Crystal & Space group & Functional & Result \\
\hline
MgTiN$_{2}$ & R$\bar{3}$m, rhombohedral & hybrid DFT (HSE06) & electronic contribution to the dielectric constant 8.58; refractive index 2.93; Δn 0.636; optical reflectivity at photon energies below E$_{g}$ 0.241; electronic polarizability 6.68 Å³ per formula unit \\
Tl2CdGeTe4 & I-42m & r2SCAN+rVV10 and r2SCAN & maximum longitudinal piezoelectric stress coefficient 0.47 C m⁻²; longitudinal piezoelectric d constant maximised over direction 17.2 pC/N; highest shear-mode piezoelectric charge coefficient 34.1 pC/N; abs(d$_{h}$) 0.0 pC/N; maximum longitudinal piezoelectric voltage coefficient 70.9 mV m/N; maximum thickness-mode electromechanical coupling coefficient k_t² 2.1 % \\